When La₂O₃ (P6₃mc, no. 186) is calculated with HSE06 hybrid DFT, the calculated band-gap energy is 5.16 eV. Experiment gives La2O3 (P-3m1) a band gap of 6.0 eV. We ran r2SCAN meta-GGA on a (311)-oriented CuSc₅S₈ surface (F4̄3m, no. 216) and found that its surface formation energy is 0.56 J m-2.